Calculated properties

Q: What does PBEsol give for ordered Ga0.75Al0.25N (P3m1, trigonal) (+1% biaxial strain in the (0001) plane)?
A: The theoretical band gap is 2.51 eV.
In the lab, Ga0.75Al0.25N (alloy) shows an optical gap of 4.2 eV (film, nanostructure, 10 K, approximate absorption edge, waveguide layer in GaN quantum dot heterostructure, photoluminescence excitation).

Task: estimate the LDA result for intermetallic Fe2Co3Ag3 (P4mm, tetragonal) (on the lattice of Fe2Co3Cu3).
Answer: theoretical band gap 0.00 eV

Task: estimate the PBE result for NiZnInSn (P3m1).
Answer: density of electronic states g(E) within roughly 0.2 eV on either side of the Fermi level 0.462 states/eV per atom and average Fermi velocity 7.832 10⁵ m/s

Task: estimate the SevenNet-l3i5+D3(BJ) (machine-learned potential) result for ordered Cd0.5Zn0.5Se (P-4m2, tetragonal).
Answer: shear modulus (VRH average) 14.61 GPa, polycrystalline Young's modulus (Hill) 40.27 GPa, ΔE (vs. R3m phase) -11.86 meV/atom, Poisson's ratio (Voigt–Reuss–Hill average) 0.378, polycrystalline longitudinal elastic wave velocity vl 3.697 km/s and transverse sound velocity vt of the polycrystalline aggregate 1.638 km/s

Task: estimate the PET-OMat-S (machine-learned potential) result for monoclinic Ag2Te (+1.6% biaxial strain in the (010) plane, other dimensions held).
Answer: strain energy 4.550 meV/atom and average in-plane stress (σxx + σyy)/2 (tensile > 0) 1.839 GPa

Q: What does HSE03 give for ordered In0.75Ga0.25Te0.5Se0.5 (P3m1, trigonal) (-1.5% uniaxial strain along [1-100])?
A: The theoretical lowest direct bandgap is 0.772 eV.

Task: estimate the LDA result for the silver bismuth oxide AgBiO2 (C2/m, monoclinic).
Answer: ΔE (vs. P4mm phase) -149.9 meV/atom

Q: What does r2SCAN give for ZrSSe (P3m1, trigonal) (on the lattice of SnSSe)?
A: The theoretical band gap is 0.89 eV.
As measured, ZrSSe (P-3m1) has a band gap of 1.46 eV (single crystal, n-type, approximate).

Q: What does PBEsol give for TiNb3Ru8Al4 (R-3m) (+2.4% biaxial strain in the (0001) plane)?
A: The V/N is 14.6 Å3/atom.

Task: estimate the PBE+D3 result for ordered Mg0.25Zn0.75S0.5Se0.5 (P3m1, trigonal) (remark: without LO-TO splitting).
Answer: highest optical phonon frequency at Γ 391 cm-1

Q: What does PBE give for the titanium tantalum silicide TiTaSi2 (Pmm2, orthorhombic)?
A: The density of electronic states g(E) within roughly 0.2 eV on either side of the Fermi level is 0.566 states/eV per atom.

Q: What does MACE-MPA-0 (machine-learned potential) give for the titanium tantalum carbide TiTaC2 (P4/mmm, tetragonal) (-1% uniaxial strain along [100])?
A: The lowest optical phonon frequency at Γ (imaginary shown as negative) is 192.7 cm-1.